DFT results

HSE06 run on InGeTe3 in P-31m, +1% biaxial strain in the (0001) plane finished: computed lowest direct band-gap energy E_dir = 1.130 eV
HSE06 run on argyrodite Li6PSe5Cl finished: computed lowest direct band-gap energy E_dir = 2.278 eV
mBJ run on C4Cl3CoO4Ge in No. 146 finished: computed lowest direct band-gap energy E_dir = 3.792 eV
HSE06 run on Y4N2STe2 in No. 12, uniaxially strained by -1.6% along [001] finished: computed lowest direct band-gap energy E_dir = 1.771 eV, strain-induced change in total energy = 0.613 meV/atom, uniaxial normal stress (compression negative) = -0.685 GPa